Calculated properties

Compound	Symmetry	Case	Functional	Result
Cu2Hg2O5	P-1	-	r2SCAN+rVV10	magnetic moment per atom 0.0 μ_B/atom
Ba-Cu-Ga compound BaCu3Ga5	P21/m, monoclinic	-	r²SCAN	atomic volume 18 A^3/atom
Na2Ca4Ni3ScO12	C2, monoclinic	-	r²SCAN	formation energy from the elements -2.2 eV per atom
(100)-oriented LiSr4CuNi2N4 surface	Fmmm, orthorhombic	spin polarization neglected	r²SCAN	surface energy σ 1.0 J/m^2